Simulation summary

[r²SCAN] Ag substituting for Cu at the coincidence interface of Al-terminated θ-CuAl2(001) with TiN(001), substituting for Cu 2.2 Å from the interface plane, one solute atom per 0.72 nm², matched at 1:4 surface cells, rotated by 0°, TiN strained by 0.3% and 0.3% (remark: not checked against measurements; an idealized interface, with no sites tried inside the TiN): solute binding energy relative to a substitutional site in bulk CuAl2, negative if bound = -0.25 eV